DFT results

Q: What does r2SCAN give for Ti3GeN2 [P63/mmc, no. 194]?
A: The permittivity at 633 nm (ε1) is -13 and the permittivity at 633 nm (ε2) is 19.

Task: estimate the r2SCAN+rVV10 result for LiPbLaSe3 [P21/m, no. 11].
Answer: hole mass (at 7° from the normal to the ab plane) 2.1 m_e and hole mass (across that direction) 0.42 m_e

Q: What does r2SCAN give for Ga2CrPuO8 [Cmmm]?
A: The magnetic moment is 0.3 μB/atom.

Q: What does r2SCAN give for Hf2N2Se [Immm]?
A: The bulk modulus is 135 GPa.

Task: estimate the r2SCAN+U result for Na2CuScF7 [Pnma, no. 62].
Answer: mean Bader charge (Na) 0.91 e, mean Bader charge (Cu) 1.46 e, mean Bader charge (Sc) 2.26 e and mean Bader charge (F) -0.79 e

Q: What does r2SCAN+rVV10 give for NbPdTe2 [P21/c]?
A: The electrons per atom (filled shells, Pd 4d) is 9.2, the band centre from the Fermi level (filled shells, Pd 4d) is -3.77 eV, the electrons per atom (filled shells, Nb 4d) is 4.3, the band centre from the Fermi level (filled shells, Nb 4d) is -2.53 eV, the electrons per atom (filled shells, Te 5s) is 1.8 and the band centre from the Fermi level (filled shells, Te 5s) is -11.64 eV.

Task: estimate the r2SCAN result for HfNi6Ga [P4/mmm, no. 123] (remark: metallic, and in good metals electrons carry most of the heat).
Answer: electronic thermal conductivity by Wiedemann Franz at 300 K 40 W/(m K), bulk over shear modulus 2.26, longitudinal sound speed 5.51 km/s, transverse sound speed 2.91 km/s, mean sound speed 3.25 km/s, Debye temperature 425 K and minimum lattice thermal conductivity 1.2 W/(m K)

Q: What does r2SCAN+rVV10 give for C4H9CuNO3 [P21/c, no. 14]?
A: The quadrupole coupling size (Cu) is 48.5 MHz and the highest NQR line (Cu) is 24.3 MHz.

Task: estimate the HSE06 result for C16H16Cl2N2O3 [P-1].
Answer: calculated band gap 3.6 eV

Q: What does r2SCAN give for Mn2RhPt [P4/mmm, no. 123]?
A: The sizes of spin moments (with spin-orbit coupling, Mn) is 3.89 μB.

Q: What does r2SCAN+rVV10 give for CsYCdTe3 [Cmcm]?
A: The mean Bader charge (Cs) is 0.79 e, the mean Bader charge (Y) is 1.88 e, the mean Bader charge (Cd) is 0.48 e and the mean Bader charge (Te) is -1.05 e.

Task: estimate the r2SCAN result for LaMnRuGe2 [I-4m2, no. 119].
Answer: field gradient Vzz (Ge) 8.54 ×10²¹ V/m², field gradient's asymmetry (Ge) 0.10, quadrupole coupling size (Ge) 40.5 MHz and highest NQR line (Ge) 6.74 MHz